Computed values

1. NaLa2TaO6 (P21/c): r2SCAN net magnetization 0.0 μB per atom
2. Ta11InSi24 (C2): r2SCAN net magnetization 0.0 μB per atom
3. AgSn2As3 (Cc): r2SCAN+rVV10 net magnetization 0.0 μB per atom
4. Cr12P7 (P-6): r2SCAN+rVV10 (remark: the magnetic order is undecided) net magnetization 0.1 μB per atom
5. Pb3Nb4O13 (R3m): r2SCAN net magnetization 0.0 μB per atom
6. Ta3S2 (I4/mmm): r2SCAN+D4 net magnetization 0.0 μB per atom
7. NH4CdCl3-type RbSnI3: r2SCAN+rVV10 net magnetization 0.0 μB per atom
8. ZrTaNi6 (Pmma): r2SCAN net magnetization 0.0 μB per atom